the 180° domain wall on (31-40) in wurtzite GaP, an IDB* with a kink every 3½ cells, whose step moves those kinks by r2SCAN+rVV10 -> mean bond distance around Ga atoms in the domain interior 2.354 Å, mean bond length dav of Ga in the domain-wall layer 2.349 Å, mean bond length about Ga atoms at the energy maximum along the wall-migration path 2.346 Å
(21-30) 180° domain wall in wurtzite Ga0.935Sc0.065N, an IDB* with a kink every 2½ cells, whose step moves those kinks, one random arrangement of 216 sites by r2SCAN+rVV10 -> mean bond distance around Ga atoms in the domain interior 1.947 Å, mean bond distance around Sc atoms in the domain interior 2.063 Å, mean bond length dav of Ga in the domain-wall layer 1.942 Å, mean bond length dav of Sc in the domain-wall layer 2.062 Å
(10-10) 180° domain wall in wurtzite GaN, the zigzag inversion boundary IDB*, at -4% biaxial strain across the polar axis by r2SCAN+rVV10 -> mean bond distance around Ga atoms in the domain interior 1.906 Å, mean bond length dav of Ga in the domain-wall layer 1.895 Å, mean bond length about Ga atoms at the energy maximum along the wall-migration path 1.887 Å
perovskite SrTiO3 with 1 Ga and 1 Nb both substituting for Ti per 8 formula units, lowest arrangement found, stress-free, space group P1 by r2SCAN+rVV10 (remark: not checked against measurements) -> mean distance between gallium and its coordinating neighbours 1.977 Å, shortest bond distance involving gallium 1.972 Å, effective number of nearest neighbors around Ga 6, maximum deviation of gallium from its ideal crystallographic position 0.02 Å, maximum deviation of oxygen from its ideal crystallographic position 0.28 Å